Within AM05, InTiZnGa (Pmmm) is found to have an atomic volume of 16.4 Å³ per atom. Within HSE06+D3(BJ), TaSn3S4Se4 (P3m1) is found to have an atomic volume of 23.0 Å³ per atom. Within HSE06, CuTi₂As₃ (P-4m2) is found to have a formation energy from the elements of -0.63 eV/atom. Within SevenNet-0+D3(BJ) (machine-learned potential), ordered Mg₀.₂Cd₀.₄Zn₀.₄O (R3m) (+1% biaxial strain in the (10-10) plane) is found to have a frequency of the lowest Γ-point optical mode (negative values denote imaginary frequencies) of 35.86 cm⁻¹.